DFT results

We ran r2SCAN+rVV10 on a C atom (in C4H12HfN2; bonded to 3 H and N; one of 4 alike) of the adsorbed product of the step O-H* + O-Hf(NMe2)3* → (O)2Hf(NMe2)2* + HNMe2 (earlier: Hf(NMe2)4 binds at O-H and loses NMe2 as HNMe2) on am-HfO$_2$ with a surface OH concentration of 6.7 per nm² (surface coverage 0.84 nm⁻²) (remark: one small patch, and a learned potential made the glass; the product may have lower forms) and found that its length of the shortest carbon–hydrogen bond is 1.09 Å, its maximum bond distance r$_{max}$(C–H) is 1.10 Å, its internuclear distance of the carbon-nitrogen bond is 1.46 Å and its vertical distance above the highest heavy atom of the adsorbate-free surface is -0.4 Å.